First-principles data

Compound; System; Method; Transition-state interatomic distance of the H–C bond made in the reaction [Å]; Transition-state interatomic distance of the Co–O bond made in the reaction [Å]; TS bond length of the O–H bond that is cleaved [Å]; Length of the shortest of 5 scissile Co–C bonds in the TS geometry [Å]; Length of the longest of 5 scissile Co–C bonds in the TS geometry [Å]; Lower bound on the TS imaginary frequency [cm-1]
hydroxylated (101) surface of α-cristobalite SiO₂, 4.9 OH nm⁻², all single silanols; reaction O-H* + CoCp2 → O-Co(C5H5)* + CpH (first ligand exchange), 1.63 nm² cell; r²SCAN+rVV10; 1.40; 1.93; 1.22; 2.16; 3.43; 1176